First-principles data

When Sb on Al's site in InAl4Sb5 in Imm2 (site 4d at 0 0.2 0.0) is calculated with r2SCAN+rVV10 with HSE06 band edges (remark: further charges may be stable), the transition level above valence band (+2/+1) is 0.32 eV, the transition level below conduction band (+2/+1) is 1.28 eV, the transition level above valence band (+1/0) is 0.72 eV and the transition level below conduction band (+1/0) is 0.88 eV.

We ran r2SCAN with HSE06 band edges on Li on Ca's site in CaGeO3 in P-1 (site 2i at 0.28 0.89 0.87) and found that its transition level above valence band (0/-1) is 1.68 eV and its transition level below conduction band (0/-1) is 3.54 eV.

We ran PBE0 on the gallium–silicon complex (Ga_Al–Si_Al) in corundum (Al2O3) and found that its transition level above valence band (+1/-1) is 7.35 eV.

We ran r2SCAN+rVV10 with HSE06 band edges on tellurium at the antimony position (Te_Sb) in Sb2S6O21 in P-1, No. 2 (Wyckoff position 2i (0.24, 0.08, 0.74)) and found that its transition level above valence band (+1/0) is 3.15 eV, its transition level below conduction band (+1/0) is 2.83 eV, its transition level above valence band (0/-1) is 3.23 eV and its transition level below conduction band (0/-1) is 2.75 eV.

We ran DD-RSH-CAM on nitrogen at the selenium position (N_Se) in CsYCdSe3 in Cmcm, No. 63 (4c lattice site at (0, 0.94, 0.25) in reduced coordinates) and found that its transition level above valence band (+3/+2) is 0.28 eV, its transition level below conduction band (+3/+2) is 3.50 eV, its transition level above valence band (0/-1) is 1.11 eV and its transition level below conduction band (0/-1) is 2.67 eV.

We ran DD-RSH-CAM on silicon at the phosphorus position (Si_P) in BaP3 in C2/m, No. 12 (Wyckoff position 4i (0.41, 0, 0.02)) (remark: further charges may be stable) and found that its transition level above valence band (+1/-1) is 0.64 eV and its transition level below conduction band (+1/-1) is 0.56 eV.

We ran r²SCAN on the sulfur–vacancy complex (S_O–V_O) in beta-Ga2O3 in C2/m, No. 12 (remark: S_O–v_O(+6) may not be converged; the host may rearrange around S_O–v_O(+6)) and found that its transition level above valence band (+6/+4) is -0.53 eV.

We ran DD-RSH-CAM on a sulfur monovacancy (V_S) in P2N6H10S in P2_1/c, No. 14 and found that its transition level above valence band (+2/+1) is 2.01 eV, its transition level below conduction band (+2/+1) is 5.29 eV, its transition level above valence band (+1/0) is 2.34 eV, its transition level below conduction band (+1/0) is 4.96 eV, its transition level above valence band (0/-1) is 6.58 eV and its transition level below conduction band (0/-1) is 0.72 eV.